We ran r²SCAN+SOC on holes in BiGaO3 (space group P4mm, #99) and found that its thermoelectric power at room temperature and a carrier density of 1e+18 cm⁻³ is 563 uV/K, its thermoelectric power at room temperature and a carrier density of 1e+19 cm⁻³ is 366 uV/K, its thermoelectric power at room temperature and a carrier density of 1e+20 cm⁻³ is 179 uV/K and its thermoelectric power at room temperature and a carrier density of 1e+21 cm⁻³ is 61 uV/K.

When electrons in AsNSr4Te (space group Cmcm, #63) is calculated with r²SCAN+SOC (remark: The undoped crystal's own electrons and holes change the coefficient by 10 μV/K or more up to 10¹⁸ per cm³ at 900 K, and the second set's often at heavier doping and lower temperature too. Those values hang on the gap, and on giving electrons and holes the same relaxation time. r2SCAN usually makes a gap too narrow. HSE06 gives these bands a gap of 1.13 eV), the thermoelectric power at room temperature and a carrier density of 1e+18 cm⁻³ is -370 uV/K, the thermoelectric power at room temperature and a carrier density of 1e+19 cm⁻³ is -183 uV/K and the thermoelectric power at room temperature and a carrier density of 1e+20 cm⁻³ is -55 uV/K.

When holes in Mg3BN3 (space group P63/mmc) is calculated with HSE06+SOC, the thermoelectric power at room temperature and a carrier density of 1e+18 cm⁻³ is 716 uV/K, the thermoelectric power at room temperature and a carrier density of 1e+19 cm⁻³ is 517 uV/K, the thermoelectric power at room temperature and a carrier density of 1e+20 cm⁻³ is 319 uV/K and the thermoelectric power at room temperature and a carrier density of 1e+21 cm⁻³ is 124 uV/K.

We ran HSE06+SOC on holes in copper barium tin sulfide (space group C2, #5) and found that its thermoelectric power at room temperature and a carrier density of 1e+18 cm⁻³ is 665 uV/K, its thermoelectric power at room temperature and a carrier density of 1e+19 cm⁻³ is 467 uV/K, its thermoelectric power at room temperature and a carrier density of 1e+20 cm⁻³ is 274 uV/K and its thermoelectric power at room temperature and a carrier density of 1e+21 cm⁻³ is 101 uV/K.

When electrons in GeIn2S (space group I-42d, #122) is calculated with r²SCAN+SOC (remark: The undoped crystal's own electrons and holes change the coefficient by 10 μV/K or more up to 10¹⁸ per cm³ at 600 K and up to 10¹⁸ at 900 K, and the second set's often at heavier doping and lower temperature too. Those values hang on the gap, and on giving electrons and holes the same relaxation time. r2SCAN usually makes a gap too narrow. HSE06 gives these bands a gap of 0.70 eV), the thermoelectric power at room temperature and a carrier density of 1e+18 cm⁻³ is -123 uV/K and the thermoelectric power at room temperature and a carrier density of 1e+19 cm⁻³ is -41 uV/K.

When holes in BaO6SnSrZr (space group F-43m, #216) is calculated with r²SCAN+SOC, the thermoelectric power at room temperature and a carrier density of 1e+18 cm⁻³ is 733 uV/K, the thermoelectric power at room temperature and a carrier density of 1e+19 cm⁻³ is 535 uV/K, the thermoelectric power at room temperature and a carrier density of 1e+20 cm⁻³ is 339 uV/K and the thermoelectric power at room temperature and a carrier density of 1e+21 cm⁻³ is 155 uV/K.

When holes in In2S4Te (space group I4/m, #87) is calculated with HSE06+SOC, the thermoelectric power at room temperature and a carrier density of 1e+18 cm⁻³ is 744 uV/K, the thermoelectric power at room temperature and a carrier density of 1e+19 cm⁻³ is 546 uV/K, the thermoelectric power at room temperature and a carrier density of 1e+20 cm⁻³ is 349 uV/K and the thermoelectric power at room temperature and a carrier density of 1e+21 cm⁻³ is 161 uV/K.

When electrons in BiCaO3 (space group R3, #146) is calculated with r²SCAN+SOC, the thermoelectric power at room temperature and a carrier density of 1e+18 cm⁻³ is -740 uV/K, the thermoelectric power at room temperature and a carrier density of 1e+19 cm⁻³ is -542 uV/K, the thermoelectric power at room temperature and a carrier density of 1e+20 cm⁻³ is -346 uV/K and the thermoelectric power at room temperature and a carrier density of 1e+21 cm⁻³ is -163 uV/K.

When electrons in Ca2InSbO6 (space group P21/c) is calculated with HSE06+SOC, the thermoelectric power at room temperature and a carrier density of 1e+18 cm⁻³ is -374 uV/K, the thermoelectric power at room temperature and a carrier density of 1e+19 cm⁻³ is -186 uV/K and the thermoelectric power at room temperature and a carrier density of 1e+20 cm⁻³ is -56 uV/K.

We ran HSE06+SOC on holes in K3SbSe4 (space group R3c) and found that its thermoelectric power at room temperature and a carrier density of 1e+18 cm⁻³ is 564 uV/K, its thermoelectric power at room temperature and a carrier density of 1e+19 cm⁻³ is 368 uV/K, its thermoelectric power at room temperature and a carrier density of 1e+20 cm⁻³ is 192 uV/K and its thermoelectric power at room temperature and a carrier density of 1e+21 cm⁻³ is 72 uV/K.

When holes in ordered ZnTe0.5Se0.5 (space group P-4m2, #115) is calculated with HSE06+SOC, the thermoelectric power at room temperature and a carrier density of 1e+18 cm⁻³ is 380 uV/K, the thermoelectric power at room temperature and a carrier density of 1e+19 cm⁻³ is 206 uV/K, the thermoelectric power at room temperature and a carrier density of 1e+20 cm⁻³ is 103 uV/K and the thermoelectric power at room temperature and a carrier density of 1e+21 cm⁻³ is 33 uV/K.

We ran HSE06+SOC on electrons in AgCuZrTe3 (space group C2/m) and found that its thermoelectric power at room temperature and a carrier density of 1e+18 cm⁻³ is -575 uV/K, its thermoelectric power at room temperature and a carrier density of 1e+19 cm⁻³ is -376 uV/K, its thermoelectric power at room temperature and a carrier density of 1e+20 cm⁻³ is -180 uV/K and its thermoelectric power at room temperature and a carrier density of 1e+21 cm⁻³ is -21 uV/K.

We ran HSE06+SOC on electrons in F4LiO2Re (space group P-421m, #113) (remark: The electrons are so heavy that they may hop rather than move in bands, which the calculation assumes) and found that its thermoelectric power at room temperature and a carrier density of 1e+18 cm⁻³ is -830 uV/K, its thermoelectric power at room temperature and a carrier density of 1e+19 cm⁻³ is -631 uV/K, its thermoelectric power at room temperature and a carrier density of 1e+20 cm⁻³ is -433 uV/K and its thermoelectric power at room temperature and a carrier density of 1e+21 cm⁻³ is -233 uV/K.

We ran r²SCAN+SOC on electrons in rock-salt sodium iodide and found that its thermoelectric power at room temperature and a carrier density of 1e+18 cm⁻³ is -330 uV/K, its thermoelectric power at room temperature and a carrier density of 1e+19 cm⁻³ is -149 uV/K and its thermoelectric power at room temperature and a carrier density of 1e+20 cm⁻³ is -40 uV/K.

We ran HSE06+SOC on holes in BaPt2S3 (space group P41212, #92) and found that its thermoelectric power at room temperature and a carrier density of 1e+18 cm⁻³ is 520 uV/K, its thermoelectric power at room temperature and a carrier density of 1e+19 cm⁻³ is 324 uV/K, its thermoelectric power at room temperature and a carrier density of 1e+20 cm⁻³ is 151 uV/K and its thermoelectric power at room temperature and a carrier density of 1e+21 cm⁻³ is 75 uV/K.

When holes in Ag5O4PTe (space group P4/nmm, #129) is calculated with HSE06+SOC, the thermoelectric power at room temperature and a carrier density of 1e+18 cm⁻³ is 547 uV/K, the thermoelectric power at room temperature and a carrier density of 1e+19 cm⁻³ is 350 uV/K, the thermoelectric power at room temperature and a carrier density of 1e+20 cm⁻³ is 168 uV/K and the thermoelectric power at room temperature and a carrier density of 1e+21 cm⁻³ is 67 uV/K.